{"compound": "SnWO4 (stannous tungstate)", "space_group": "No. 52", "method": "r2SCAN", "axial strain ε_a (%) at a volume strain of 1%": 0.37, "percent change in lattice parameter b per 1% change in volume": 0.24, "percentage change in lattice constant c for a volume change of 1%": 0.39}
{"compound": "CaP2N4", "space_group": "No. 9", "method": "r2SCAN", "axial strain ε_a (%) at a volume strain of 1%": 0.49, "percent change in lattice parameter b per 1% change in volume": 0.50, "percentage change in lattice constant c for a volume change of 1%": 0.28}
{"compound": "BaNd2Mn2O7", "space_group": "No. 139", "method": "r2SCAN+U", "axial strain ε_a (%) at a volume strain of 1%": 0.35, "percentage change in lattice constant c for a volume change of 1%": 0.31}
{"compound": "ScSb3Te6", "space_group": "No. 166", "method": "r2SCAN+rVV10", "axial strain ε_a (%) at a volume strain of 1%": 0.17, "percentage change in lattice constant c for a volume change of 1%": 0.66}
{"compound": "Lu2Pd2Pb", "space_group": "No. 127", "method": "r2SCAN", "axial strain ε_a (%) at a volume strain of 1%": 0.32, "percentage change in lattice constant c for a volume change of 1%": 0.37}
{"compound": "ZrS3 (zirconium trisulphide)", "space_group": "No. 11", "method": "r2SCAN+rVV10", "axial strain ε_a (%) at a volume strain of 1%": 0.24, "percent change in lattice parameter b per 1% change in volume": 0.12, "percentage change in lattice constant c for a volume change of 1%": 0.65}
{"compound": "BaAs2O6", "space_group": "No. 15", "method": "r2SCAN", "axial strain ε_a (%) at a volume strain of 1%": 0.34, "percent change in lattice parameter b per 1% change in volume": 0.26, "percentage change in lattice constant c for a volume change of 1%": 0.18}
{"compound": "AuPO4 (gold(III) phosphate)", "space_group": "No. 15", "method": "r2SCAN", "axial strain ε_a (%) at a volume strain of 1%": -0.17, "percent change in lattice parameter b per 1% change in volume": 1.32, "percentage change in lattice constant c for a volume change of 1%": -0.09}
{"compound": "Ba3Bi2TeO9", "space_group": "No. 165", "method": "r2SCAN", "axial strain ε_a (%) at a volume strain of 1%": 0.24, "percentage change in lattice constant c for a volume change of 1%": 0.51}
{"compound": "CNAS (Ca3Al3NbSi2O14)", "method": "r2SCAN", "axial strain ε_a (%) at a volume strain of 1%": 0.41, "percentage change in lattice constant c for a volume change of 1%": 0.19}
{"compound": "Zn2HfO4", "space_group": "No. 12", "method": "r2SCAN", "axial strain ε_a (%) at a volume strain of 1%": 0.76, "percent change in lattice parameter b per 1% change in volume": 0.17, "percentage change in lattice constant c for a volume change of 1%": -0.10}
{"compound": "W5Si3", "space_group": "I4/mcm", "method": "r2SCAN", "axial strain ε_a (%) at a volume strain of 1%": 0.30, "percentage change in lattice constant c for a volume change of 1%": 0.40}